Calculated properties

| Compound | Symmetry | System | Functional | Remark | Result | observed |
|---|---|---|---|---|---|---|
| Sb₂TeSe₂ | R3m | - | r2SCAN+rVV10 | - | modulus of rigidity 21 GPa; E-modulus 52 GPa | - |
| Ta₂Be₃ | Cmcm | (0 2 1) surface | r2SCAN meta-GGA | - | WF 4.65 eV | - |
| wurtzite InSb | - | - | r2SCAN+rVV10 | - | ρ 5.65 g cm⁻³; energy relative to competing phases 11 meV per atom; cohesive energy per atom 2.90 eV per atom | InSb (zincblende, F-43m): density 5.8 g/cm³ (300 K), cohesive energy 2.8 eV per atom |
| Zr3TaN4 | R-3m | neutral N vacancy | r2SCAN meta-GGA | - | total magnetic moment change ΔM upon vacancy formation 0.00 μ_B | - |
| GdO(NO₂) | Aem2 | (1 0 0) surface | r2SCAN+rVV10 | - | semilocal EA 4.47 eV; semi-local DFT ionization potential (IP) 7.04 eV | - |
| YTh₃As₄ | Pm3̄m | (1 0 0) surface | the study of adsorption in HSE06+D4 (starting from r2SCAN's structures) | - | energy of adsorption of hydrogen from D4-corrected HSE06 0.04 eV; energy of adsorption of nitrogen from D4-corrected HSE06 -0.38 eV; HSE06-D4 adsorption energy of H relative to that of N 0.41 eV | - |
| CsHg | P1̄ | - | r2SCAN+rVV10 | - | crystal elongation from the Wulff construction 1.02; flatness of the crystal's equilibrium form 1.091; fraction of the Wulff shape covered by the predominant {hkl} family 24 %; weighted surface energy γ̄ (Wulff shape) 0.20 J m-2; E_f of a 5 nm nanoparticle -0.166 eV per atom | - |
| Pb24CuSn7Te32 | R3m | - | r2SCAN+rVV10 | - | E_f -0.41 eV per atom | - |
| Mn₁₆Rh₁₅AgSi₁₆ | Cm | - | DFT (PBEsol) | - | total magnetic moment per atom 1.08 μ_B/atom | - |
| Mn2FeSi | F-43m | (110) surface | RPBE | - | RPBE-calculated hydrogen adsorption energy ΔE_H* -0.69 eV; RPBE-calculated nitrogen adsorption energy ΔE_N* -1.21 eV; ΔE_H* − ΔE_N* (RPBE) 0.513 eV | - |
| Cs₁₆Ag₇Nd₈VBr₄₈ | I4/mmm | - | HSEsol | - | cell volume per atom 36.0 Å^3/atom | - |
| Mo₂As₃ | C2/m | - | r2SCAN meta-GGA | - | total magnetic moment per atom 0.00 μ_B/atom | - |
| α-ZnCl₂ | - | no spin | r2SCAN+rVV10 | - | calculated smallest direct gap 4.60 eV | - |
| AgIn₂SbTe₂ | I4̄m2 | - | HSE06 with spin-orbit coupling where it matters, averaged at 300 K, over all directions | - | average effective mass of holes with the HSE06 hybrid functional 0.41 m_0 | - |
| Y₂RuO₆ | P2₁/c | - | r2SCAN+rVV10 | - | maximum on-site magnetic moment 0.99 μ_B; net magnetization 0.00 T; energy by which FM order is favored over the best competing order -5 meV per magnetic atom | - |
| Zr₅Sn₃Si | P6₃/mcm | - | r2SCAN meta-GGA | - | E_f -0.77 eV per atom | - |
| CaPdSi | P2₁/c | - | r2SCAN meta-GGA | - | E_f -0.82 eV per atom | - |
| W₄Mo | I4/m | (3 1 0) surface | r2SCAN meta-GGA | - | E_ad (intact H₂O, r2SCAN) -0.68 eV | - |
| MgBe₂N₂ | P3̄m1 | - | DD-RSH-CAM | - | calculated energy gap 6.28 eV | - |
| MgGaO(BO₃) | Pnma | - | r2SCAN meta-GGA | - | E_f -2.58 eV per atom | - |
| Ag₂MgGeO₄ | I4̄ | neutral Ge monovacancy (V_Ge) | r2SCAN meta-GGA | - | total magnetic moment change ΔM upon vacancy formation 2 μ_B | - |
| Ba5(PO4)3Cl | P63/m | - | HSE06 hybrid DFT | - | E_f -3.02 eV per atom | - |
| HoCo₂Ge₂ | I4/mmm | (0 0 1) surface | RPBE | - | RPBE-calculated hydrogen adsorption energy ΔE_H* -0.13 eV | - |
| T2-MgAl₂C₂ | - | (0001) surface | r2SCAN+rVV10 | - | ionization potential (IP) 4.05 eV | - |
| HgZn₃Te₄ | Pmn2₁ | gap: HSE06, wavelength: 589, thickness: 500 | r2SCAN with independent particles and HSE06's gap | - | polarization anisotropy of the absorption onset 0.14 eV; linear absorption coefficient at a wavelength of 589 nm 3.92 per μm; maximum theoretical power conversion efficiency (PCE) of a solar absorber layer 500 nm thick 26.7 %; high-frequency dielectric constant ε_∞ in the independent-particle approximation 8.03 | - |
| Na₂UGeO₆ | P4₂/m | - | HSE06 hybrid DFT | - | calculated smallest direct gap 4.58 eV; calculated SOC-corrected band gap 4.28 eV; ρ 5.33 g cm⁻³; energy relative to competing phases -19 meV per atom | - |
| Pb₆SnO₈ | F4̄3m | - | r2SCAN meta-GGA | - | E_f -1.30 eV per atom | - |
| InSbTe₃ | Pnma | - | r2SCAN+rVV10 | - | E_f -0.24 eV per atom | - |
| In₅As₃Se₃ | Pmm2 | - | a search for surface states (r2SCAN) | a learned potential puts a cut that couldn't be used 0.10 J/m² lower | calculated energy depth to which empty surface states extend into the bandgap 0.00 eV; calculated intrusion of filled surface bands into the bulk gap 0.00 eV; calculated combined extension of occupied and unoccupied surface states into the gap 0.00 eV | - |
| Sr₂SiSe₄ | Ama2 | (1 1 0) surface | r2SCAN+rVV10 | - | surface energy 0.48 J m-2 | - |
| Th₂CN | R3̄m | - | r2SCAN+rVV10 | - | E_f -1.14 eV per atom | - |
| Zr₂Ag | I4/mmm | - | r2SCAN+rVV10 | - | γ (most stable face and termination) 1.43 J m-2; work function Φ for the most stable facet and termination 3.93 eV | - |